monoclinic C3H3KO3 in P2_1/c / r2SCAN+rVV10 / modulus of elasticity in shear: 6.3 GPa / E: 16.7 GPa / lateral contraction ratio ν: 0.33 / theoretical density: 1.74 g/cm³ / B: 14.2 GPa / AU: 1.8
monoclinic ordered Cs0.5Rb0.5SeH in Pm / r2SCAN+rVV10 / hull distance: 34 meV atom⁻¹ / atomisation energy per atom: 2.78 eV/atom / theoretical density: 3.44 g/cm³
monoclinic Fe(SeO3)2 in P2_1/c / HSE06 hybrid DFT / largest magnitude of the magnetisation integrated over one Fe-centred atomic sphere: 3.46 Bohr magnetons
triclinic MnAl2Se3S in P1 / r2SCAN meta-GGA / centroid of the occupied S 3p PDOS (E_VBM = 0): -2.73 eV
CsK2TcBr8 in P2/m / r2SCAN+rVV10 / energy offset ΔE to the next same-spin valence band: 0.66 eV
hexagonal Hf4SiN3 in P6_3/mmc / r2SCAN meta-GGA / plasma frequency ωp: 4.82 eV / root mean square (RMS) electron velocity on the Fermi surface: 5.71 ×10⁵ m/s / ρ·λ: 12.8 ×10⁻¹⁶ Ω m² / minimum plasma frequency: 4.70 eV / highest plasma frequency ωp in any direction: 4.88 eV / best-axis ρλ: 12.5 ×10⁻¹⁶ Ω m²
monoclinic Cs2PbSn2Se4 in C2/m / r2SCAN+rVV10 / hole effective mass along the b axis: 0.25 mₑ / hole effective mass at 16 degrees from the crystallographic a direction: 1.6 mₑ / effective mass of holes at 16° to the ab-plane normal: 6.8 mₑ
orthorhombic Cs3Rb4Au5O2 in Immm / r2SCAN meta-GGA / formation enthalpy: -0.67 eV/atom
tetragonal Sr2Ir4GaSn3 in P-4m2 / r2SCAN meta-GGA / first-neighbor distance r(Ir–Ga): 2.61 angstrom / first-neighbor distance r(Ir–Sn): 2.61 angstrom / first-neighbor distance r(Sr–Sn): 3.40 angstrom
AgBiTe2 in Pnma / r2SCAN+rVV10 / me*[010]: 0.088 mₑ / electron effective mass along the a axis: 0.12 mₑ / me*[001]: 0.73 mₑ
tetragonal YOs2Si2 in I4/mmm / r2SCAN meta-GGA / absorption cross section per particle volume (C_abs/V) for a small sphere immersed in water, 400 to 700 nm: 18 μm²/μm³ / absorption cross section per particle volume (C_abs/V) for a small sphere immersed in water, 700 to 1350 nm: 8.8 μm²/μm³
orthorhombic Y3CuN in Cmcm / r2SCAN meta-GGA / theoretical energy band gap: 0.00 eV
MnTiVS4 in Cm / r2SCAN meta-GGA / logarithmic volume derivative of the magnetic moment: 0.50 / B: 73.2 GPa
C16H16BrNO in P21 / r2SCAN + SOC / spin splitting ΔEVB: 0.00 meV / CB spin splitting: 0.00 meV
ScTi3Ru4 in Pmmm / r2SCAN meta-GGA / R at λ = 450 nm: 59 % / R at λ = 550 nm: 58 % / R at λ = 633 nm: 59 % / R at λ = 650 nm: 59 %
Zr2TeSe2 in Immm / r2SCAN+rVV10 / CIE L*: 71 / colour parameter a*: -5 / yellowness (b*): 7 / metric chroma C*ab: 8